RPBE//rev-vdW-DF2 gives the H-transfer step from adsorbed CH3C(O)2CHC(CH2)O to the Ir(100) surface, CH3C(O)2CHC(CH2)O* → CH3C(O)2CHC(CH)O* + H* an intrinsic activation energy of the surface step, from the adsorbed reactant of 0.65 eV.

DFT-r2SCAN gives a Zn atom (bonded to 3 O; to 4 O without the defect; 2.38 Å from the defect) at an O vacancy holding one H (charge +1; as H on metal; the missing O was bonded to 4 Zn; nearest metals Zn at 1.7 Å, Zn at 1.9 Å, Zn at 2.1 Å, Zn at 2.4 Å and Zn at 3.4 Å) in amorphous ternary oxide containing gallium and zinc in a mole ratio of 1 to 2 (remark: not checked against measurements; a learned potential made the glass; without the cell's charged background, about 0.2 eV higher per unit of positive charge; with the core hole its sign may differ) an initial-state zinc 1s core-electron binding energy minus its mean value in the film without defects of 1.36 eV and an initial-state chemical shift of the Zn 1s XPS binding energy from the same atom's defect-free value of 0.81 eV.

RPBE//rev-vdW-DF2 gives the reaction Al(N(CH3)2)(acac)* → Al(acac)* + N(CH3)2* on Al-terminated Ni2Al3(10-11) (acac: acetylacetonate) an intrinsic activation energy of the surface step, from the adsorbed reactant of 0.81 eV.

transition-state theory on HSE06-D3(BJ)//r2SCAN+rVV10 gives the reaction O-Hf(C5H5)(NMe2)2* + H2O → O-Hf(C5H5)(NMe2)(OH)* + HNMe2 (co-reactant's ligand exchange; following O-H* + HfCp(NMe2)3 → O-Hf(C5H5)(NMe2)2* + HNMe2; the grafted Hf is bonded to one O and one OH of the surface) on amorphous HfO2 with 6.7 OH per nm² (1.19 nm² cell) (remark: r2SCAN+rVV10 missed its lab check on barriers; a higher saddle may lie on the way; one patch of a glass that a learned potential made; the barrier may be largely the molecule's release from another site) a log10 of the rate in s⁻¹ per unoccupied site for gas-phase reactant at 1 Torr crossing the barrier at 100 °C of 2.2, a log10 of the rate in s⁻¹ per unoccupied site for gas-phase reactant at 1 Torr crossing the barrier at 200 °C of 2.3, a log10 of the rate in s⁻¹ per unoccupied site for gas-phase reactant at 1 Torr crossing the barrier at 300 °C of 2.3, a log10 of the rate in s⁻¹ per unoccupied site for gas-phase reactant at 1 Torr crossing the barrier at 400 °C of 2.3, a log10 k (s⁻¹) for barrier crossing from the adsorbed state, 100 °C of 2.6 and a log10 k (s⁻¹) for barrier crossing from the adsorbed state, 200 °C of 4.7.

BEEF-vdW on rescaled rev-vdW-DF2 geometries gives outward diffusion of F at the Si/Ti-terminated TiSi(210) surface (axes b < c < a, the most weakly bound atom of an adsorbed layer of 5.1 F atoms/nm² (5 per cell), with the others left on the surface, from its most stable site 2.15 to 4.3 Å deep to that up to 2.15 Å deep) (remark: not checked against measurements) an energy barrier for the entire pathway, neglecting zero-point vibrational energy of 0.87 eV.

DFT-r2SCAN predicts that heavily C-doped InAlP2 (P-4m2) with 6.25% substitution on the In sublattice (6.8×10²⁰ cm⁻³) (ordered alloy, periodic array of neutral dopants, at the undoped r2SCAN lattice, a competing form, site symmetry -42m) (remark: not checked against measurements) has an energy relative to the preferred form with site symmetry m of 0.21 eV, a ⟨dNN⟩ around C of 2.056 Å, a magnitude of the C off-centring from the lattice site of 0.00 Å and a supercell magnetic moment per dopant atom of 0.90 μB.

r2SCAN+rVV10 gives the reaction Si-H* + TaCl5 → Si-Cl* + TaHCl4 (ligand's swap with surface hydrogen) on (2×1) dimer reconstruction of silicon (100) bearing one chemisorbed hydrogen atom on each dimer atom (1.18 nm² cell) (remark: so low a frequency is only rough) a lower bound on the magnitude of the TS imaginary frequency of 86 cm^-1.

HSE06 + one-dimensional multiphonon theory gives Fe substituting for Zr in monoclinic zirconium(IV) oxide (net spin 5 μB at charge -1 and 4 μB at charge -2) (remark: the carrier changes its orbital on the way; from an extrapolated curve; such values missed their lab check badly, and real capture can be far faster) a σn(T = 300 K) for direct multiphonon capture of an electron at a defect of charge -1 of 2.5e-20 cm², a σn(T = 150 K) for direct multiphonon capture of an electron at a defect of charge -1 of 3.9e-21 cm², a σn(T = 450 K) for direct multiphonon capture of an electron at a defect of charge -1 of 8.7e-20 cm², a Cn (300 K, direct multiphonon capture, defect charge q = -1 before capture) of 1.7e-13 cm³/s and an activation energy of the electron capture cross-section near 300 K, charge state -1 of 0.08 eV.

DFT-r2SCAN gives a Ga atom (bonded to 4 O; to 5 O without the defect; 2.64 Å from the defect) at interstitial H (charge +1; as a hydroxyl; nearest metals Ga at 2.4 Å, Ga at 2.6 Å, In at 2.8 Å, In at 3.1 Å and Zn at 3.3 Å) in low-density a-InGaZnO4 (ρ = 5.24 g/cm³) (remark: not checked against measurements; a learned potential made the glass; includes a lasting rearrangement of the glass; without the cell's charged background, about 0.2 eV higher per unit of positive charge; with the core hole its sign may differ) an initial-state gallium 1s core-electron binding energy minus its mean value in the film without defects of -0.17 eV and an initial-state chemical shift of the Ga 1s XPS binding energy from the same atom's defect-free value of 0.09 eV.

RPBE//rev-vdW-DF2 gives the reaction SiH4* → SiH3* + H* on Si-terminated MnP-type RhSi(011) (axes b < a < c) precovered with 15.2 Si per nm² (1.58 nm² cell) (remark: it binds differently on the clean surface) a ΔEa,app (covered − clean), with gas-phase reference states of 0.77 eV.

r2SCAN on r2SCAN+rVV10 geometries gives the reaction Si-N + HCl → Si-Cl + H-N of one molecule with one Si-N bond in amorphous hydrogenated silicon carbonitride (a-SiCN:H) containing 21 at.% hydrogen (Si46N32C26H28 model) (at one 1.71 Å bond picked for a low transition state and as typical, with the attacked Si bonded to 1 H and 3 N, and the leaving N to 1 H and 2 Si at angles of 92° and 131° to the bond) (remark: the same calculation in r2SCAN+rVV10 missed its lab check on reaction energies; the glass is a bond-switching model; this glass's gap and easiest reactions may be those of defects; the attacked bond doesn't fully break) a ΔEr with respect to the isolated gas molecule and the empty glass host (exothermic if < 0) of -0.88 eV.

LAK on r2SCAN geometries gives an O atom (bonded to 2 In and 2 Ga; 3.91 Å from the defect) at interstitial H (charge +1; as a hydroxyl; nearest metals Ga at 2.4 Å, Ga at 2.4 Å, Ga at 2.4 Å, In at 2.8 Å and In at 2.9 Å) in amorphous ternary oxide containing indium and gallium in a mole ratio of 2 to 1 (remark: such values missed their lab check; a learned potential made the glass) a ¹⁷O quadrupole coupling C_Q (eQV_zz/h) of 3.21 MHz.

DFT-HSE06 predicts that a B interstitial in orthorhombic diantimony triselenide (Pnma) (with the pure elements as reservoirs) (remark: a lower state may be missing; not checked against measurements) has a formation energy ΔEf with the Fermi level at the center of the bandgap of 0.84 eV, a stable charge state q at midgap EF of 1 e, a formation energy in the +3 charge state with the Fermi level at the valence band maximum of -0.92 eV, a formation energy in the +1 charge state with the Fermi level at the valence band maximum of 0.12 eV and a formation energy in the -1 charge state with the Fermi level at the valence band maximum of 2.69 eV.

r2SCAN-D4//ωB97X-D3(BJ) predicts that the gas-phase abstraction Sc(Me-amd)Cp2 + CH3 → Sc(CH3NC(CH3)NCH2)Cp2 + CH4 (Me-amd: N,N'-dimethylacetamidinate) (remark: the same calculation in ωB97M-V missed its lab check on activation energies) has a ΔH‡ (298 K, doublet path, vs. separated reactants) of 9.8 kJ mol⁻¹.

r2SCAN with HSE06 band edges gives As substituting for O in cubic strontium titanium trioxide (with the pure elements as reservoirs) (remark: not checked against measurements) a formation energy ΔEf with the Fermi level at the center of the bandgap of 5.30 eV and a stable charge state q at midgap EF of 5 e.

DFT-r2SCAN predicts that an In atom (bonded to 6 O; 3.39 Å from the defect) at interstitial H (charge +1; as a hydroxyl; nearest metals Ga at 2.3 Å, Zn at 2.3 Å, Ga at 2.4 Å, Ga at 2.5 Å and In at 2.8 Å) in amorphous InGaZnO_x (In/Ga/Zn molar ratio 1/4/1) (remark: such values missed their lab check, which had only other elements; a learned potential made the glass) has a C_Q(¹¹⁵In) of 128 MHz and a η (EFG) of 0.51.